third transition state in the aqueous cleavage of the Si-N bond of Si(NH2)F2-N(SiH3)2 (a cluster model of silicon nitride) by acid hydrolysis with H3O⁺, 3 further explicit waters, etchant at 1 mol/L, associative path; at this point: H transfer; B3LYP-D4/C-PCM; Si–N distance to the leaving group 1.808 Å; magnitude of the unstable-mode frequency 1022 cm^-1
fifth intermediate in the aqueous cleavage of the Si-N bond of Si(NH2)2F-NH2 (a cluster model of silicon nitride) by acid hydrolysis with H3O⁺, 3 further explicit waters, etchant at 1 mol/L, associative path; at this point: adduct; B3LYP-D4/C-PCM; Si–N distance to the leaving group 1.955 Å
gas-phase reaction Hf(CH3)2Cp2 + cyclo[NHSiH2NHSiH2] → Hf(NHSiH2NHSiH2CH3)(CH3)Cp2, second reactant: a molecular model of a silazane ring of two Si; surface modeled: silicon nitride; ωB97X-D3(BJ) (remark: a structure keeps a stray imaginary mode); Si–N interatomic distance for the bond undergoing reaction in the second reactant 1.73 Å; Si–N Mayer bond order in the second reactant (reacting bond) 1.05; Hirshfeld charge of the reacting Si atom in the second reactant 0.42 e
fourth transition state in the aqueous cleavage of the Si-N bond of SiH(NH2)2-NHSiH3 (a cluster model of hydrogen-rich nitride or polysilazane) by H3PO4, 3 further explicit waters, etchant at 1 mol/L, associative path; at this point: H transfer; B3LYP-D4/C-PCM; Si–N distance to the leaving group 1.874 Å; magnitude of the unstable-mode frequency 404 cm^-1
Si(NH2)F2-NHSiH3 (silicon nitride cluster model) + HF in water at the first intermediate of Si-N cleavage, 3 further explicit waters, etchant at 1 mol/L, associative path; at this point: adduct; B3LYP-D4/C-PCM; Si–N distance to the leaving group 1.708 Å
the third transition state in the aqueous cleavage of the Si-N bond of Si(NH2)3-NHSiH3 (a cluster model of silicon nitride) by water (helped by H3PO4), 3 further explicit waters, etchant at 1 mol/L, associative path; at this point: 3 H transfers; B3LYP-D4/C-PCM; Si–N distance to the leaving group 1.720 Å; magnitude of the unstable-mode frequency 518 cm^-1
third saddle point on the path by which the OH⁻ anion cleaves the Si–N bond of the silicon nitride model compound Si(NH2)2F-NH2 in water, 3 further explicit waters, etchant at 1 mol/L, associative path; at this point: H transfer; B3LYP-D4/C-PCM; Si–N distance to the leaving group 1.731 Å; magnitude of the unstable-mode frequency 542 cm^-1
first transition state in the aqueous cleavage of the Si-N bond of Si(NH2)3-N(SiH3)2 (a cluster model of silicon nitride) by HF with H3PO4, 3 further explicit waters, etchant at 1 mol/L, its parts already together, associative path; at this point: Si-F forms; B3LYP-D4/C-PCM; Si–N distance to the leaving group 1.726 Å; magnitude of the unstable-mode frequency 115 cm^-1; bond-forming Si–F distance 2.141 Å; angle θ between the incipient bond and the bond to the leaving group (LG) 83 deg
first intermediate in the aqueous cleavage of the Si-N bond of Si(NH2)3-NH2 (a cluster model of silicon nitride) by water, 3 further explicit waters, in pure water, associative path; at this point: adduct; B3LYP-D4/C-PCM; Si–N distance to the leaving group 1.761 Å; length of the new Si-O bond 1.734 Å; new bond–leaving group bond angle 97 deg
the fourth transition state in the aqueous cleavage of the Si-N bond of SiF3-NHSi(OH)3 (a cluster model of silicon nitride) by HF2⁻, 3 further explicit waters, etchant at 1 mol/L, associative path; at this point: Si-N breaks and H transfer; B3LYP-D4/C-PCM; Si–N distance to the leaving group 3.048 Å; magnitude of the unstable-mode frequency 65 cm^-1
third transition state in the aqueous cleavage of the Si-N bond of Si(NH2)2-NH in the ring Si(NH2)2NH(SiH2NH)2 (a cluster model of silicon nitride) by H3PO4, 3 further explicit waters, etchant at 1 mol/L, associative path; at this point: Si-N breaks; B3LYP-D4/C-PCM; Si–N distance to the leaving group 2.540 Å; magnitude of the unstable-mode frequency 135 cm^-1
first intermediate in the aqueous cleavage of the Si-N bond of Si(NHSiH3)2(OH)-NHSiH3 (a cluster model of silicon nitride) by HF with HCl, 3 further explicit waters, etchant at 1 mol/L, its parts already together, associative path; at this point: adduct; B3LYP-D4/C-PCM; Si–N distance to the leaving group 1.770 Å; length of the new Si-F bond 1.724 Å; new bond–leaving group bond angle 91 deg
the third transition state in the aqueous cleavage of the Si-N bond of Si(NHSiH3)2F-NHSiH3 (a cluster model of silicon nitride) by NH2OH (by its O), 3 further explicit waters, etchant at 1 mol/L, associative path; at this point: Si-N breaks; B3LYP-D4/C-PCM; Si–N distance to the leaving group 2.629 Å; magnitude of the unstable-mode frequency 95 cm^-1
third saddle point on the path by which the HF2⁻ anion cleaves the Si–N bond of the silicon nitride model compound SiF3-NH2 in water, 3 further explicit waters, etchant at 1 mol/L, associative path; at this point: Si-O forms; B3LYP-D4/C-PCM; Si–N distance to the leaving group 1.897 Å; magnitude of the unstable-mode frequency 78 cm^-1; bond-forming Si–O distance 3.140 Å; angle θ between the incipient bond and the bond to the leaving group (LG) 87 deg
the second intermediate in the aqueous cleavage of the Si-N bond of SiF3-N(SiH3)2 (a cluster model of silicon nitride) by H2F3⁻, 3 further explicit waters, etchant at 1 mol/L, associative path; at this point: adduct; B3LYP-D4/C-PCM; Si–N distance to the leaving group 1.825 Å
aqueous-phase Si(NH2)(OH)2-NHSiH3, initial state, bond at the dash not yet attacked; B3LYP-D4/C-PCM; Si–N distance to the leaving group 1.712 Å
seventh transition state in the aqueous cleavage of the Si-N bond of Si(NH2)3-NHSi(OH)3 (a cluster model of silicon nitride) by water (helped by H3PO4), 3 further explicit waters, etchant at 1 mol/L, associative path; at this point: H transfer; B3LYP-D4/C-PCM; Si–N distance to the leaving group 1.724 Å; magnitude of the unstable-mode frequency 672 cm^-1
fifth transition state in the aqueous cleavage of the Si-N bond of Si(NH2)3-N(SiH3)2 (a cluster model of silicon nitride) by water (helped by HF), 3 further explicit waters, etchant at 1 mol/L, associative path; at this point: 2 H transfers; B3LYP-D4/C-PCM; Si–N distance to the leaving group 1.825 Å; magnitude of the unstable-mode frequency 1077 cm^-1
gas-phase reaction Si(CH3)3(N(CH3)2) + Si(OCH3)(OSiH3)3 → Si(CH3)3(OSi(OSiH3)3) + N(CH3)3, second reactant: a molecular model of a methoxy group; surface modeled: silica; ωB97X-D3(BJ); length of the first reactant's silicon–nitrogen bond undergoing reaction 1.74 Å; Mayer bond index for the Si-N bond that reacts in the first reactant 1.07; Hirshfeld charge q_Si in reactant 1 0.41 e; C–O interatomic distance for the bond undergoing reaction in the second reactant 1.42 Å; C–O Mayer bond order in the second reactant (reacting bond) 0.87; C Hirshfeld charge (reactant 2) -0.02 e
second intermediate in the aqueous cleavage of the Si-N bond of Si(NHSiH3)2(OH)-NHSiH3 (a cluster model of silicon nitride) by water (helped by NH4⁺), 3 further explicit waters, etchant at 1 mol/L, associative path; at this point: adduct; B3LYP-D4/C-PCM; Si–N distance to the leaving group 2.130 Å
reactant complex of the gas-phase reaction Si(CH3)3(NHSi(CH3)3) + Si(OH)(OSiH3)3 → Si(CH3)3(OSi(OSiH3)3) + Si(CH3)3(NH2), singlet; second reactant: a molecular model of a lone silanol; surface modeled: silica; ωB97X-D3(BJ); silicon–nitrogen distance for the bond that the reaction cleaves 1.76 Å; Mayer bond order (MBO) of the Si–N bond cleaved during the reaction 0.97; hydrogen–oxygen distance for the bond that the reaction cleaves 0.99 Å; Mayer bond order (MBO) of the H–O bond cleaved during the reaction 0.87; separation of the silicon and oxygen atoms between which the reaction forms a bond 3.59 Å; Mayer bond index of the Si-O bond that the reaction creates 0.02
the fourth transition state in the aqueous cleavage of the Si-N bond of Si(NH2)3-NHSiH3 (a cluster model of silicon nitride) by acetic acid, 3 further explicit waters, etchant at 1 mol/L, associative path; at this point: H transfer; B3LYP-D4/C-PCM; Si–N distance to the leaving group 1.921 Å; magnitude of the unstable-mode frequency 489 cm^-1
first transition state in the aqueous cleavage of the Si-N bond of Si(OH)2-NH in the ring Si(OH)2NH(SiH2NH)3 (a cluster model of silicon nitride) by water (helped by H3PO4), 3 further explicit waters, etchant at 1 mol/L, associative path; at this point: Si-O forms; B3LYP-D4/C-PCM; Si–N distance to the leaving group 1.889 Å; magnitude of the unstable-mode frequency 117 cm^-1; bond-forming Si–O distance 2.384 Å; angle θ between the incipient bond and the bond to the leaving group (LG) 172 deg
the first transition state in the aqueous cleavage of the Si-N bond of Si(NH2)3-NHSiH3 (a cluster model of silicon nitride) by HO2⁻ (keeping its O-O bond), 3 further explicit waters, etchant at 1 mol/L, associative path; at this point: Si-O forms; B3LYP-D4/C-PCM; Si–N distance to the leaving group 1.730 Å; magnitude of the unstable-mode frequency 127 cm^-1; bond-forming Si–O distance 2.427 Å; angle θ between the incipient bond and the bond to the leaving group (LG) 78 deg
first transition state in the aqueous cleavage of the Si-N bond of Si(NHSiH3)2F-NHSiH3 (a cluster model of silicon nitride) by H2O2 (keeping its O-O bond), 3 further explicit waters, etchant at 1 mol/L, associative path; at this point: Si-O forms and H transfer; B3LYP-D4/C-PCM; Si–N distance to the leaving group 1.732 Å; magnitude of the unstable-mode frequency 466 cm^-1; bond-forming Si–O distance 1.973 Å; angle θ between the incipient bond and the bond to the leaving group (LG) 85 deg
IM2 along the aqueous-phase pathway for Si–N bond breaking by the NH2O⁻ anion in the Si(OH)3-NH2 cluster model of silicon nitride, 3 further explicit waters, etchant at 1 mol/L, associative path; at this point: adduct; B3LYP-D4/C-PCM; Si–N distance to the leaving group 1.996 Å
the second transition state in the aqueous cleavage of the Si-N bond of Si(OH)3-NHBH2 (a cluster model of SiBN) by HF with H3O⁺, 3 further explicit waters, etchant at 1 mol/L, its parts already together, associative path; at this point: 2 H transfers; B3LYP-D4/C-PCM; Si–N distance to the leaving group 1.829 Å; magnitude of the unstable-mode frequency 969 cm^-1
third saddle point on the path by which the OH⁻ anion cleaves the Si–N bond of the silicon nitride model compound Si(NH2)2(OH)-NH2 in water, 3 further explicit waters, etchant at 1 mol/L, associative path; at this point: Si-N breaks; B3LYP-D4/C-PCM; Si–N distance to the leaving group 2.443 Å; magnitude of the unstable-mode frequency 162 cm^-1
second intermediate in the aqueous cleavage of the Si-N bond of Si(NH2)2F-N(SiH3)2 (a cluster model of silicon nitride) by acid hydrolysis with H3O⁺, 3 further explicit waters, etchant at 1 mol/L, associative path; at this point: adduct; B3LYP-D4/C-PCM; Si–N distance to the leaving group 1.751 Å; length of the new Si-O bond 1.689 Å; new bond–leaving group bond angle 116 deg
first transition state of the Si-N bond-breaking wet-etch reaction of Si(NH2)3-N(SiH3)2 (SiN_x cluster model) with aqueous H2F3⁻, 3 further explicit waters, etchant at 1 mol/L, associative path; at this point: Si-F forms; B3LYP-D4/C-PCM; Si–N distance to the leaving group 1.724 Å; magnitude of the unstable-mode frequency 102 cm^-1; bond-forming Si–F distance 2.396 Å; angle θ between the incipient bond and the bond to the leaving group (LG) 79 deg
the fifth transition state in the aqueous cleavage of the Si-N bond of Si(NH2)2F-NHSiH3 (a cluster model of silicon nitride) by HCl, 3 further explicit waters, etchant at 1 mol/L, its parts already together, associative path; at this point: Si-N breaks; B3LYP-D4/C-PCM; Si–N distance to the leaving group 2.670 Å; magnitude of the unstable-mode frequency 117 cm^-1
gaseous Si(NMe2)3(OMe); PBE0-D3(BJ); Si-N bond length (central atom to ligand) 1.715 Å; Si-O bond length (central atom to ligand) 1.649 Å; intrinsic atomic orbital charge on the central Si 1.57 e; q_Bader(Si), central atom 3.18 e